At the r2SCAN+U+rVV10 level, Cl₈O₂Se₄Te₃W₂ in Cc shows a density-of-states mass of conduction electrons of 3.4 mₑ, an effective density of states in the conduction band at 300 K of 1.6e+20 cm^-3, an energy offset of the next same-spin conduction band of 0.00 eV, an energy of the opposite-spin conduction band minimum above the CBM of 0.22 eV, an effective hole mass of 3.1 mₑ and a hole DOS effective mass of 3.0 mₑ. At the r2SCAN level, CePaO4 in R-3m shows a mean atomic volume of 14 Å^3/atom.